Simulation summary

Q: What does r²SCAN give for the copper indium oxide Cu2In2O5 (Pna2_1, #33)?
A: The m*_DOS (electrons) is 0.32 mₑ, the electron effective density of states (Nc) at 300 K is 4.6e+18 cm^-3, the energy separation to the next conduction band of the same spin is 0.31 eV, the effective mass of holes is 6.7 mₑ, the mdh* is 6.8 mₑ and the VB effective density of states at 300 K is 4.5e+20 cm^-3.

Q: What does r²SCAN+rVV10 give for the rubidium mercury thallium telluride RbHgTlTe (F-43m, #216)?
A: The m*_DOS (electrons) is 4.9 mₑ, the electron effective density of states (Nc) at 300 K is 2.8e+20 cm^-3, the gap to the next-higher conduction band is 0.26 eV, the effective mass of holes is 1.2 mₑ, the mdh* is 4.3 mₑ and the VB effective density of states at 300 K is 2.2e+20 cm^-3.

Task: estimate the r²SCAN+rVV10 result for Na2NdYSe4 (P2/m).
Answer: m*_DOS (electrons) 0.97 mₑ, electron effective density of states (Nc) at 300 K 2.4e+19 cm^-3, gap to the next-higher conduction band 0.03 eV, effective mass of holes 1.0 mₑ, mdh* 1.8 mₑ and VB effective density of states at 300 K 6e+19 cm^-3

Q: What does r²SCAN give for Pu3PN3 (R-3, #148)?
A: The m*_DOS (electrons) is 1.4 mₑ, the electron effective density of states (Nc) at 300 K is 4.4e+19 cm^-3, the energy separation to the next conduction band of the same spin is 0.17 eV, the absolute energy difference between the majority- and minority-spin conduction band edges is 0.78 eV, the effective mass of holes is 4.5 mₑ and the mdh* is 2.4 mₑ.

Q: What does r²SCAN+rVV10 give for KBiGeS3 (P21/m)?
A: The m*_DOS (electrons) is 1.0 mₑ, the electron effective density of states (Nc) at 300 K is 2.5e+19 cm^-3, the gap to the next-higher conduction band is 0.24 eV, the effective mass of holes is 0.91 mₑ, the mdh* is 3.1 mₑ and the VB effective density of states at 300 K is 1.4e+20 cm^-3.

Task: estimate the r²SCAN+rVV10 result for Ba2HfTe2S2 (I4/mmm, #139).
Answer: m*_DOS (electrons) 0.95 mₑ, electron effective density of states (Nc) at 300 K 2.3e+19 cm^-3, gap to the next-higher conduction band 0.67 eV, effective mass of holes 0.46 mₑ, mdh* 0.46 mₑ and VB effective density of states at 300 K 7.8e+18 cm^-3

Task: estimate the r²SCAN+rVV10 result for the potassium cerium neptunium sulfide K2CeNp2S6 (C2/m, #12).
Answer: m*_DOS (electrons) 2.7 mₑ, electron effective density of states (Nc) at 300 K 1.1e+20 cm^-3, energy separation to the next conduction band of the same spin 0.04 eV, absolute energy difference between the majority- and minority-spin conduction band edges 0.77 eV, effective mass of holes 7.5 mₑ and mdh* 8.5 mₑ

Task: estimate the r²SCAN+rVV10 result for cesium copper tribromide (C222_1, #20).
Answer: m*_DOS (electrons) 6.1 mₑ, electron effective density of states (Nc) at 300 K 3.8e+20 cm^-3, energy separation to the next conduction band of the same spin 0.00 eV, effective mass of holes 2.3 mₑ, mdh* 2.3 mₑ and VB effective density of states at 300 K 8.8e+19 cm^-3

Q: What does r²SCAN give for NdSiBO5 (P31)?
A: The m*_DOS (electrons) is 1.8 mₑ, the electron effective density of states (Nc) at 300 K is 6e+19 cm^-3, the gap to the next-higher conduction band is 0.01 eV, the effective mass of holes is 2.6 mₑ, the mdh* is 8.8 mₑ and the VB effective density of states at 300 K is 6.6e+20 cm^-3.

Task: estimate the r²SCAN result for BaPt(SO4)2 (C2/m, #12).
Answer: m*_DOS (electrons) 10 mₑ, electron effective density of states (Nc) at 300 K 8.5e+20 cm^-3, gap to the next-higher conduction band 3.35 eV, effective mass of holes 3.8 mₑ, mdh* 8.5 mₑ and VB effective density of states at 300 K 6.3e+20 cm^-3

Task: estimate the r²SCAN+rVV10 result for Li2SiTe3 (Cmc2_1, #36).
Answer: m*_DOS (electrons) 1.4 mₑ, electron effective density of states (Nc) at 300 K 4.1e+19 cm^-3, gap to the next-higher conduction band 0.18 eV, effective mass of holes 0.57 mₑ, mdh* 0.97 mₑ and VB effective density of states at 300 K 2.4e+19 cm^-3

Q: What does r²SCAN give for the calcium zirconium fluoride Ca2ZrF8 (I-42m, #121)?
A: The m*_DOS (electrons) is 7.8 mₑ, the electron effective density of states (Nc) at 300 K is 5.5e+20 cm^-3, the gap to the next-higher conduction band is 0.74 eV, the effective mass of holes is 16 mₑ, the mdh* is 14 mₑ and the VB effective density of states at 300 K is 1.3e+21 cm^-3.

Task: estimate the r²SCAN+rVV10 result for the cesium potassium gallium chloride Cs2KGaCl6 (Fm-3m, #225).
Answer: m*_DOS (electrons) 0.58 mₑ, electron effective density of states (Nc) at 300 K 1.1e+19 cm^-3, gap to the next-higher conduction band 2.34 eV, effective mass of holes 3.1 mₑ, mdh* 10 mₑ and VB effective density of states at 300 K 8.4e+20 cm^-3

Q: What does r²SCAN+rVV10 give for C13H8Cl2O (C2/c, #15)?
A: The m*_DOS (electrons) is 4.5 mₑ, the electron effective density of states (Nc) at 300 K is 2.4e+20 cm^-3, the gap to the next-higher conduction band is 0.35 eV, the effective mass of holes is 14 mₑ, the mdh* is 9.4 mₑ and the VB effective density of states at 300 K is 7.2e+20 cm^-3.

Q: What does r²SCAN give for KEuMo2O8 (P-1)?
A: The m*_DOS (electrons) is 15 mₑ, the electron effective density of states (Nc) at 300 K is 1.4e+21 cm^-3, the energy separation to the next conduction band of the same spin is 0.00 eV, the absolute energy difference between the majority- and minority-spin conduction band edges is 3.36 eV, the effective mass of holes is 9.4 mₑ and the mdh* is 6.4 mₑ.

Q: What does r²SCAN give for Sr6Au(CN2)2N3 (P2_12_12, #18)?
A: The m*_DOS (electrons) is 1.2 mₑ, the electron effective density of states (Nc) at 300 K is 3.3e+19 cm^-3, the gap to the next-higher conduction band is 0.00 eV, the effective mass of holes is 8.6 mₑ, the mdh* is 10 mₑ and the VB effective density of states at 300 K is 8.1e+20 cm^-3.

Task: estimate the r²SCAN result for Cu2MgSiS4 (I-42m).
Answer: m*_DOS (electrons) 0.29 mₑ, electron effective density of states (Nc) at 300 K 3.9e+18 cm^-3, gap to the next-higher conduction band 0.17 eV, effective mass of holes 1.3 mₑ, mdh* 2.1 mₑ and VB effective density of states at 300 K 7.8e+19 cm^-3

Q: What does r²SCAN give for BaTc(PO4)2 (C2/m)?
A: The m*_DOS (electrons) is 9.8 mₑ, the electron effective density of states (Nc) at 300 K is 7.6e+20 cm^-3, the energy separation to the next conduction band of the same spin is 0.14 eV, the effective mass of holes is 4.7 mₑ, the mdh* is 6.4 mₑ and the VB effective density of states at 300 K is 4.1e+20 cm^-3.

Task: estimate the r²SCAN+rVV10 result for CsLaGeS4 (P21/m).
Answer: m*_DOS (electrons) 1.4 mₑ, electron effective density of states (Nc) at 300 K 4.4e+19 cm^-3, gap to the next-higher conduction band 0.35 eV, effective mass of holes 0.85 mₑ, mdh* 2.3 mₑ and VB effective density of states at 300 K 8.8e+19 cm^-3

Task: estimate the r²SCAN+rVV10 result for Ba4P2Se (I4_1/amd, #141).
Answer: m*_DOS (electrons) 0.39 mₑ, electron effective density of states (Nc) at 300 K 6.1e+18 cm^-3, gap to the next-higher conduction band 0.23 eV, effective mass of holes 1.7 mₑ, mdh* 1.6 mₑ and VB effective density of states at 300 K 4.9e+19 cm^-3

Q: What does r²SCAN give for the potassium thallium mercury fluoride KTlHgF6 (P312, #149)?
A: The m*_DOS (electrons) is 0.71 mₑ, the electron effective density of states (Nc) at 300 K is 1.5e+19 cm^-3, the gap to the next-higher conduction band is 2.90 eV, the effective mass of holes is 15 mₑ, the mdh* is 14 mₑ and the VB effective density of states at 300 K is 1.3e+21 cm^-3.

Task: estimate the r²SCAN result for the cesium magnesium scandium fluoride CsMgScF6 (Imma, #74).
Answer: m*_DOS (electrons) 16 mₑ, electron effective density of states (Nc) at 300 K 1.6e+21 cm^-3, gap to the next-higher conduction band 0.01 eV, effective mass of holes 21 mₑ, mdh* 12 mₑ and VB effective density of states at 300 K 1.1e+21 cm^-3

Q: What does r²SCAN+U give for TlBiCoF6 (P3)?
A: The m*_DOS (electrons) is 6.8 mₑ, the electron effective density of states (Nc) at 300 K is 4.5e+20 cm^-3, the energy separation to the next conduction band of the same spin is 0.11 eV, the absolute energy difference between the majority- and minority-spin conduction band edges is 0.27 eV, the effective mass of holes is 7.2 mₑ and the mdh* is 7.4 mₑ.

Task: estimate the r²SCAN+U result for MnV2TeO7 (P-1).
Answer: m*_DOS (electrons) 9.9 mₑ, electron effective density of states (Nc) at 300 K 7.8e+20 cm^-3, energy separation to the next conduction band of the same spin 0.13 eV, absolute energy difference between the majority- and minority-spin conduction band edges 0.87 eV, effective mass of holes 7.0 mₑ and mdh* 4.8 mₑ